First-principles data

## pristine Ru(0001), pentanenitrile adsorbed, 1.01 nm² cell
RPBE//r²SCAN+rVV10 results
remark: not checked against measurements
molecular ΔE_ads (negative for binding): -0.58 eV